Crystal & System & Functional & Remark & Most negative segregation energy among the sites, from the most stable site in bulk Ir (negative = attractive) [eV] \\
\hline
F at the Σ11 STGB (boundary plane (113), tilt axis [1-10]) in fcc Ir & GB solute coverage = 1.17 atoms nm⁻² & RPBE & the same calculation in r2SCAN missed its lab check & -1.08 \\